Calculated properties

Ge$_3$N$_4$ [P6$_3$/m, no. 176], β-Si$_3$N$_4$ structure, uniaxial tensile stress along [0001]; RPBE (remark: the same calculation in r2SCAN missed its lab check); ideal tensile strength (first peak of the true stress) 31.1 GPa
Mo [Im-3m, no. 229], substitutional Ag, 108-atom host supercell; r2SCAN meta-GGA; Bader charge of Ag -0.61 e; shortest Ag-Mo distance 2.79 Å; displacement of Ag off the lattice site 0.00 Å; coordination number of Ag 14; relaxation volume 1.5 Å³; isotropic value of the elastic dipole tensor 2.5 eV
the reaction Cu(acac)2* → Cu(acac)* + acac* on Al/Cu-terminated θ-CuAl2(101), acac: acetylacetonate; rev-vdW-DF2 (remark: this method missed its lab check; it probably has a faster way to split; no saddle was found on the path; further bonds break past the saddle); energy of the proposed path's top above the adsorbed reactant 0.00 eV; energy of the proposed path's top relative to the gas-phase reactant -4.47 eV
β-Ga$_2$O$_3$, defect pair of a missing Ga atom and a N dopant on an O site, CN(Ga site) = 4 O at 1.84 Å on average, CN(O site) = 3 Ga at 1.87 Å on average, total moment 0 μ_B in the -2 charge state and 1 μ_B in the -3 charge state; HISS (remark: one charge is never the lowest (negative U); a lower electronic state was found; the pair isn't bound at some charges; one vibration describes it poorly; such barriers missed their lab check, and real ones can be far lower); classical capture barrier from the configuration-coordinate curves (electron capture at charge -2) 0.54 eV
180° ferroelectric domain wall parallel to (100) in the polar orthorhombic (Pca2_1) phase of HfO$_2$, same tetragonal pattern in both domains, half-unit-cell polar-layer offset, 0% strain along a and -3% along b, both perpendicular to the polarization; LDA on r2SCAN+rVV10 geometries (remark: not checked against measurements; the functionals may have ended in unlike forms of the wall); wall energy 608.8 mJ/m²
YAl$_3$N$_4$ [Cm, no. 8], Re dopant on an Y site, ordered alloy; DD-RSH-CAM (remark: a charge may not be stable); lowest stable charge -2 e
O$_2$ adsorbed on GaN(10-10) with one OH on each top Ga and one H on each top N, intact molecule, surface coverage 1.01 nm^-2; r2SCAN+rVV10; shortest nonbonded distance from adsorbate O to surface H 2.62 Å; largest change in O-O bond length on adsorption 0.000 Å
GaP, defect pair of a missing P atom and a Te dopant on a P site, charge +1, spin 1/2, about C1 symmetry, nucleus: P with 4 Ga at 2.35 to 2.38 Å, 2.38 Å from the atom with the most spin; r2SCAN on HSE06 geometries (remark: this charge is never the stable one; the isotropic part lacks core polarization); isotropic ³¹P hyperfine coupling a 95.0 MHz; axial ³¹P hyperfine coupling b (A∥ = a + 2b) 14.6 MHz
orthorhombic PbZrO$_3$, Ru dopant on a Zr site; HSE06 hybrid DFT (remark: a further charge may be stable); lowest stable charge -4 e
the reaction Ir(hfac)(CO)2* → Ir(hfac)(CO)* + CO* on Ir(111) precovered with 5.0 O per nm², 1.61 nm² cell, hfac: hexafluoroacetylacetonate; harmonic transition-state theory on rev-vdW-DF2 (remark: this method missed its lab check on clean surfaces' barriers; may be too fast, as any rise to the separated fragments isn't counted); log10 of the forward rate constant in s⁻¹ (200 °C) 8.0; log10 of the forward rate constant in s⁻¹ (300 °C) 8.9; log10 of the forward rate constant in s⁻¹ (400 °C) 9.5; log10 of the reaction probability per collision from the gas (300 °C, if the layer doesn't block it) 0.0
single Pt adatom on the Au(100) surface; r2SCAN+rVV10; distance to the nearest Au atom (at the easiest hop's saddle) 2.52 Å; height above the clean surface's outermost atom (at the easiest hop's saddle) 1.82 Å; Bader charge (at the easiest hop's saddle) -0.16 e; magnitude of its Hirshfeld spin moment (at the easiest hop's saddle) 0.00 μB
isolated Ag(ads) on biaxially strained Al(111) (ε = −1.5%, compressive); r2SCAN+rVV10 (remark: this method missed its lab check on metal adatoms); adsorption energy from the free atom (negative if bound) -2.367 eV
Ga3AlP4 [P-43m], Li on Al's site, an ordered alloy; r2SCAN meta-GGA (remark: this charge state isn't settled); distance from the Li atom to its nearest neighbour, P (charge 0) 2.36 Å; displacement of the Li atom from the lattice site (charge 0) 0.04 Å
SiC [P63mc], P on C's site at the C core of the Frank partial of vacancy type, 4H polytype, Burgers vector 1/4[0001], line along ⟨11-20⟩, fault plane (0001), lowest core structure found, one defect per 12.3 Å of line; r2SCAN meta-GGA (remark: this method missed its lab check in Si); binding energy to the dislocation (positive if they attract, charge +1) 2.39 eV
Mo3Al [Pm-3n], He migration by the interstitial mechanism, under 1 bar of He, as if the solution stayed dilute and no compound formed; RPBE + harmonic transition-state theory on rescaled r2SCAN geometries and vibrations (remark: not checked against measurements); log10 of the permeability in atoms/(m s) (100 °C) -56.8; log10 of the permeability in atoms/(m s) (400 °C) -24.3; log10 of the permeability in atoms/(m s) (800 °C) -9.2
hydroxylated α-cristobalite SiO$_2$(101) (single silanols, 4.9 OH/nm²), N atom (in C12H31GaN3; bonded to 2 C and Ga; accepting an H bond from O) of reacted Ga(NEt2)3 (turned into C12H31GaN3 (with H from the slab, on O)), at a coverage of 0.61/nm²; r2SCAN on r2SCAN+rVV10 geometries (remark: other products may be lower); Bader charge of N (ground state) -1.24 e; Bader charge of N (with the core hole, counting its charge) -1.18 e; adsorbate's gain of Bader electrons with the core hole (which overstates the charge transfer) 0.15